hexagonal Au3Cu2Ba in P6/mmm, No. 191 was studied in r²SCAN, where its absorption of a small sphere in water (400 to 700 nm) equals 31 μm²/μm³ and its absorption of a small sphere in water (700 to 1350 nm) equals 4.3 μm²/μm³.
Within r²SCAN, tetragonal PtMoZrHf in P4mm, No. 99 is found to have an absorption of a small sphere in water (400 to 700 nm) of 12 μm²/μm³ and an absorption of a small sphere in water (700 to 1350 nm) of 4.5 μm²/μm³.
Within r²SCAN, cubic Ga3Zn in Pm-3m, No. 221 is found to have an absorption of a small sphere in water (400 to 700 nm) of 1.9 μm²/μm³ and an absorption of a small sphere in water (700 to 1350 nm) of 0.59 μm²/μm³.
tetragonal Fe2Nb3 in P4/mmm, No. 123 was studied in r²SCAN, where its absorption of a small sphere in water (400 to 700 nm) equals 12 μm²/μm³ and its absorption of a small sphere in water (700 to 1350 nm) equals 4.1 μm²/μm³.